Computed values

| Formula | Symmetry | Method | Incompressibility [GPa] |
|---|---|---|---|
| La6WO12 | R-3 | r2SCAN+rVV10 | 136 |
| Ba3Sc4O9 | R-3m | DFT (r2SCAN) | 131 |
| Cu2MoO4(SeO3) | P21/c | r2SCAN+U+rVV10 | 64 |
| Ca4Ag3Zn | Pmm2 | r2SCAN+rVV10 | 39 |
| hR24-WB3 | R-3m | DFT (r2SCAN) | 300 |
| Ca3Rh4Sn4 | I-43m | DFT (r2SCAN) | 94 |
| YSc3O6 | Ia-3 | DFT (r2SCAN) | 175 |
| Mo2OsB2 | P4/mbm | DFT (r2SCAN) | 343 |
| TaNi5 | Cmmm | r2SCAN+rVV10 | 242 |
| RaSr3Ti4O12 | Im-3m | r2SCAN+rVV10 | 190 |
| Mg30CoMnO32 | P4/mmm | r2SCAN+U | 167 |
| BiPtS | P213 | DFT (r2SCAN) | 104 |
| Hf2Zr8ZnSb5 | I422 | DFT-PBEsol | 125 |
| Ge2Te3 | P-31m | DFT (r2SCAN) | 23 |
| AgNb2Se4 | P3m1 | DFT (r2SCAN) | 43 |
| double perovskite Ca2ScTaO6 | - | DFT (r2SCAN) | 169 |
| schreibersite (Fe2NiP) | - | DFT (r2SCAN) | 182 |
| YO(OH) | P21/m | DFT (r2SCAN) | 116 |
| Zr3NiB3 | Cmcm | DFT (r2SCAN) | 180 |
| MgCdSn2P4 | I-4 | r2SCAN+rVV10 | 66 |
| Ba2As2S5 | Pca21 | r2SCAN+rVV10 | 31 |
| LaSbS3 | Pna21 | DFT (r2SCAN) | 43 |
| ZnTiNb2O8 | Cm | DFT (r2SCAN) | 182 |
| Ag2Al13 | P-3m1 | DFT (r2SCAN) | 96 |